DFT results

r2SCAN predicts that orthorhombic N3PSi (Pmn21) has a bulk modulus of 151 GPa.
r2SCAN predicts that tetragonal BCPdSc (P4/nmm) has a ratio of the second-greatest to the greatest of the three principal plasma energies of 0.87, a share of sunlight that a flat surface absorbs of 53 %, a transmittance of daylight through a film 10 nm thick of 33 %, a plasmonic quality −ε1/ε2 at 633 nm of 0.00, a reflectance at 633 nm of 40 % and a contrast of the reflectance between polarisations at 633 nm of 22 points.
r²SCAN+rVV10 gives KSn4Se8 (R-3m) a mean linear thermal expansion at 300 K in the full quasi-harmonic approximation by r2SCAN of 21.2 10⁻⁶/K, a share of the positive part of the expansion at 300 K that modes with a negative Grüneisen parameter cancel, by r2SCAN of 3 % and a product of Young's modulus and the square of r2SCAN's mean linear expansion at 300 K with dispersion forces of 10.4 J/(m³ K²).
r²SCAN+rVV10 gives Mg3TeO6 (R-3) a shear modulus of 78 GPa and a Young's modulus of 198 GPa.
r²SCAN+rVV10 predicts that the (110) surface plane of tetragonal Be2CuGaSe4 (I-42m) has a surface energy of 0.6 J/m².
r²SCAN, from the optical spectrum gives monoclinic NiPZr2 (P21/m) a plasma energy of the free electrons of 3.11 eV.
r2SCAN predicts that monoclinic Ga4Mg7Sr3 (C2/m) has a coherence length without defects in r2SCAN of 2655 nm, a London penetration depth without defects in r2SCAN of 69 nm, a product of λ and the phonons' mean square energy in r2SCAN of 109 meV² and a logarithmic mean energy of the phonons that couple in r2SCAN of 13.5 meV.
HSE06+D3 predicts that monoclinic O2PbSr (P21/m) (temperature: 300) has a lattice thermal conductivity in its best direction at 300 K by the Boltzmann equation in HSE06 of 8.21 W/(m K), a mean lattice thermal conductivity with one isotope of each element at 300 K by the Boltzmann equation in HSE06 of 4.55 W/(m K), a share of the heat-carrying phonons' scattering that is by four-phonon collisions at 300 K by the Boltzmann equation in HSE06 of 5.0 %, a free path beyond which half of the heat is carried at 300 K by the Boltzmann equation in HSE06 of 22.6 nm, a lattice thermal conductivity along a at 300 K by the Boltzmann equation in HSE06 of 3.99 W/(m K) and a lattice thermal conductivity along b at 300 K by the Boltzmann equation in HSE06 of 8.21 W/(m K).